Calculated properties

At the HISS level, the (C(i) + H(i)) complex in C (Fd-3m) (N↑ − N↓ equivalent to 1 μB at q = 0 and 0 μB at q = -1) (remark: such values missed their lab check) shows a structural relaxation energy of the q = 0 state from the atomic positions of the q = -1 state of 0.06 eV, a Huang–Rhys factor S for relaxation in charge state 0 from the geometry of charge state -1 of 0.68, an energy of the effective phonon mode at charge 0, 1D configuration coordinate for the 0/-1 transition of 95 meV, a structural relaxation energy of the q = -1 state from the atomic positions of the q = 0 state of 0.06 eV, a Huang–Rhys factor S for relaxation in charge state -1 from the geometry of charge state 0 of 0.67 and an energy of the effective phonon mode at charge -1, 1D configuration coordinate for the 0/-1 transition of 94 meV.

At the DD-RSH-CAM level, interstitial Ag in YAG (Y3Al5O12) (Ia-3d) (remark: a lower state may be missing; this method missed its lab check on levels) shows a ZPL position for electron capture by a center of charge +2 of 5.76 eV, a reorganisation energy λ for electron capture by a centre of charge +2 of 1.31 eV, an average phonon energy for electron capture in charge state +2 of 71 meV, a Huang–Rhys factor (lower bound) for electron capture in the +2 charge state of 18.5, a classical electron capture barrier ΔEb (initial charge +2) of 3.79 eV and a PL band maximum ħω_max for radiative capture of a CBM electron in charge state +2 of 4.45 eV.

According to r²SCAN-D4/SMD//B3LYP-D4, the solution-phase oxidation by HO2⁻ of the Ge–Si linkage in Ge(OH)3–SiH3 (a cluster mimicking SiGe, with water as solvent) (multistep oxidation in 1 M etchant with 3 extra explicit solvent waters) (remark: this method missed its lab check; another saddle is lower in this method; ωB97M-V's barriers for Ge and SiGe are far above those from measured etch rates) has a Gibbs free energy of activation ΔG‡ at 25 °C for the greatest climb from the reactants or any previously reached minimum (whether or not on the path) of 48.4 kJ mol⁻¹ and a log10 of the pseudo-first-order Eyring rate constant per bond in s⁻¹ at 25 °C and 1 mol/L etchant of 4.3.

At the r2SCAN level, a freestanding 1.19-nm-thick (111)-oriented thin film of Ag (Fm-3m) (slab of 5 atomic layers, ordered F adlayer (6.9 atoms/nm²) on the top surface, 300 K, transport along [10-1], projected onto atomic spheres) shows a fraction of the ballistic conductance carried by the adsorbed F atoms of 3.1 %, a ballistic conductance projected onto layer 1 from the top, normalized to the total of 14.5 %, a ballistic conductance projected onto layer 2 from the top, normalized to the total of 19.7 %, a ballistic conductance projected onto layer 3 from the top, normalized to the total of 21.2 %, a ballistic conductance projected onto layer 4 from the top, normalized to the total of 21.1 % and a ballistic conductance projected onto layer 5 from the top, normalized to the total of 20.4 %.

At the PBE0-D3(BJ)//ωB97X-D3(BJ) level, the encounter complex of TaI5 and (CH3)3CNH2 in the gas-phase protolysis yielding Ta((CH3)3CNH)I4 and HI (S = 0) (remark: not checked against measurements) shows a relative enthalpy at 298 K (vs. separated reactants) of -108.9 kJ mol⁻¹.

At the rev-vdW-DF2 level, the band of the Si-O stretch of O bonded to Al and Si (mixed with the Al-O stretch of O bonded to Al and Si; one mode per cell) at the reacting site after the step O-SiMe3* + AlMe3 → O-AlMe2* + SiMe4 (earlier: SiMe3(NMe2) binds at O-H and loses NMe2 as HNMe2) on α-cristobalite SiO2(101) with 4.9 single silanols per nm² (1.6 nm² cell) (remark: not checked against measurements; the product may have lower forms) shows an infrared band strength per cell for out-of-plane polarisation of 180 km/mol.

According to RPBE//rev-vdW-DF2, the reaction Ir(C2H4)2(acac)* → Ir(C2H4)2* + acac* on Ir(111) precovered with 15.5 Zn per nm² (1.61 nm² cell, acac: acetylacetonate) (remark: the barrier may be far too high, as the path may not begin at the reactant's lowest pose; the saddle is mainly another motion than the bond's breaking) has an apparent activation energy relative to the gas-phase reactant of 2.24 eV.

At the DD-PBE0 on HSE06 geometries level, Mg on B's site next to Mg on B's site in BN (F-43m) (charge -1, spin 1/2, about C2v symmetry, nucleus: N with 2 B at 1.46 Å and 2 Mg at 1.86 Å, with the most spin) (remark: the sign means little, as η is near 1) shows a ¹⁴N NQCC of -3.55 MHz.

According to r²SCAN + one-dimensional multiphonon theory with HSE06 coupling, Pt(Al) in wurtzite AlN (N↑ − N↓ equivalent to 2 μB at q = -1 and 1 μB at q = -2) (remark: from an extrapolated curve; such values missed their lab check badly, and real capture can be far faster) has a direct MPE electron capture cross section at 300 K (initial charge -1) of 1.3e-22 cm².

At the r2SCAN level, the (Sn(Ga) + V(Ga)) complex in cubic GaP (at the energy minimum of the migration path) (remark: a rival form or path lies close; not checked against measurements) shows a V_rel (q = -2, EF = VBM) of -3.5 Å³ and a relaxation volume ΔV_rel of the -2 charge state, Fermi energy at the conduction band edge of 2.6 Å³.

According to r²SCAN+rVV10, a top Sr atom (originally bonded to 7 F) carrying 2 C2H5 (the surface has 2 F fewer) on SrF2(111) (1.29 nm² cell) has a Bader partial charge on the strontium atom of 1.67 e, a summed ligand Bader charge of -1.57 e, an outward displacement of the Sr atom of 0.02 Å, a length of the shortest bond between Sr and a surface atom of 2.48 Å and a number of surface bonds retained by the Sr atom of 5.

At the r²SCAN+rVV10//rev-vdW-DF2 level, the reaction Al(CH3CH(CH2)CH3)(N(CH3)2)* → Al(N(CH3)2)* + CH3CH(CH2)CH3* on Al-terminated D023-ZrAl3(110) (remark: this method puts whole depositions too far uphill) shows a reaction energy with each species adsorbed separately of 0.64 eV.

According to ωB97X-D3(BJ), the transition state of the gas-phase protolysis Pt(CH3)3Cp + HBr → Pt(CH3)2CpBr + CH4 (step 1 of 2 on the singlet surface) has a H–C distance (bond formed in the reaction) of 1.32 Å and a Mayer bond order of the H–C bond formed in the reaction of 0.46.

According to r²SCAN with HSE06 band edges, Mo(Ti) in rhombohedral BaTiO3 (remark: a further charge may be stable) has a most positive stable charge state of 2 e and a lowest value of q among the stable charge states of -1 e.

At the r²SCAN on HSE06 geometries level, the (C(O) + Ta(Zr)) complex in baddeleyite (ZrO2) (charge 0, spin 1/2, on the O site with 4 Zr at a mean 2.21 Å, about C1 symmetry, nucleus: Zr with 6 O at 2.04 to 2.31 Å and 1 C at 2.25 Å, 2.25 Å from the atom with the most spin) (remark: hardly checked against measurements for such a metal; this charge is never the stable one; the isotropic part is numerically unsure by about 3 MHz; the isotropic part lacks core polarization; in a test radical the isotropic part was over 25% off the all-electron value) shows an isotropic hyperfine parameter a for zirconium-91 of -23.5 MHz.

According to r2SCAN, an O atom (bonded to 1 In and 1 Ga; to 1 In and 2 Ga without the defect; 3.61 Å from the defect) at an O vacancy (charge +2; the missing O was bonded to 1 In and 2 Ga; nearest metals Ga at 2.1 Å, Ga at 2.2 Å, In at 2.9 Å, In at 3.3 Å and Ga at 3.4 Å) in a-InGaO (In:Ga = 1:2) (remark: such values missed their lab check; a learned potential made the glass) has an electric quadrupole coupling constant C_Q of the O-17 nucleus of 4.91 MHz and an EFG asymmetry parameter η of 0.56.

At the HSE06 level, a vanadium substitutional on Ti in antiferrodistortive SrTiO3 (charge -1, spin 1, about C1 symmetry, nucleus: O with 1 Ti at 1.92 Å, 1 V at 1.97 Å and 3 Sr at 2.66 to 2.84 Å, 1.97 Å from the atom with the most spin) (remark: some of the distortion may be the host's own) shows an oxygen-17 hyperfine interaction tensor eigenvalue closest to zero of 0.63 MHz, an intermediate-magnitude principal value of the ¹⁷O hyperfine tensor of 4.08 MHz, a largest-magnitude principal value of the ¹⁷O hyperfine tensor of 5.94 MHz and a core spin-polarisation contribution to A_iso(¹⁷O) of -0.64 MHz.

According to RPBE on r²SCAN geometries, Ge migration by the interstitial mechanism in Ta2AlC (P63/mmc) (remark: not checked against measurements) has an Em in the (001) plane of 0.17 eV, an upper bound on the barrier to 3D long-range migration, Em of 6.98 eV and a dissolution energy of Ge at the rate-limiting saddle point (reference: bulk germanium) of 2.65 eV.

According to ωB97M-V/SMD//B3LYP-D4 with 12 explicit outer waters, the acid dissociation [Cr(HSO4)(H2O)5]²⁺ ⇌ [Cr(SO4)(H2O)5]⁺ + H⁺ in water (ligand, in any protonation state: sulfate) (remark: this method missed its lab check; the method's mean absolute error on like measurements is 1.6 log units; a structure keeps a stray imaginary mode) has an acid dissociation constant (pKa) at 25 °C of -3.9 and a standard Gibbs energy of reaction (ΔrG°) at 25 °C of -22.5 kJ mol⁻¹.

At the PBEsol on HSE06 geometries level, the (Li(Ga) + Zr(Ga)) complex in β-Ga2O3 (C2/m) (charge +1, spin 1, on the Ga site with 4 O at a mean 1.84 Å and the Ga site with 6 O at a mean 2.00 Å, about C1 symmetry, nucleus: Zr with 6 O at 2.03 to 2.17 Å, part of the defect, 4.85 Å from the atom with the most spin) (remark: the sign means little, as η is near 1) shows a ⁹¹Zr nuclear quadrupole coupling constant (NQCC) of -35.4 MHz.

According to ωB97X-D3(BJ), the gas-phase reaction Mo(N(CH3)2)4 + cyclo[NHSiH2NHSiH2] → Mo(cyclo[NSiH2NHSiH2])(N(CH3)2)3 + HN(CH3)2 (second reactant: a molecular model of a silazane ring of two Si; surface modeled: silicon nitride) (remark: a structure keeps a stray imaginary mode) has a d(H–N) of the reacting bond in the second reactant of 1.00 Å and a H–N Mayer bond order in the second reactant (reacting bond) of 0.96.

At the HSE06 on r²SCAN geometries level, an O atom (neighbours In at 2.07 Å (which has 5 O), In at 2.10 Å (5 O), In at 2.13 Å (5 O); 2.63 Å from the defect) at an O vacancy (charge 0; the missing O was bonded to 3 In and 1 Zn; nearest metals In at 1.6 Å, In at 2.1 Å, In at 2.4 Å, Zn at 2.7 Å and In at 3.7 Å) in a-InZnO (In:Zn = 2:1) (remark: such values missed their lab check; a learned potential made the glass; it may ionize in a larger cell) shows an electric quadrupole coupling constant C_Q of the O-17 nucleus of 4.76 MHz and an EFG asymmetry parameter η of 0.44.

According to ωB97X-D3(BJ), the reactant complex of the gas-phase ligand exchange Ru(C2H5)Cp(CO)2 + Al(CH3)3 → Ru(C2H5)(CH3)(CO)2 + Al(CH3)2Cp (S = 0) has an entropy relative to the separated reactants at 298 K and 1 bar of -193.0 J/(mol K) and a sum of Hirshfeld charges on the atoms of the first reactant of 0.30 e.

At the ωB97M-V/SMD//B3LYP-D4 level, the aqueous cleavage of the Si-Ge bond of Si(OH)-Ge at a corner of a ten-atom cage cut from silicon and capped with H, as on a (111) face, with Si elsewhere (a cluster model of SiGe) by HF2⁻ (3 additional explicit water molecules, 1 M etchant, associative pathway, not the lowest path found) (remark: this method missed its lab check; ωB97M-V's barriers for Ge and SiGe are far above those from measured etch rates) shows a Gibbs free energy barrier at 25 °C (largest rise from the reactants or any preceding minimum) of 68.2 kJ mol⁻¹.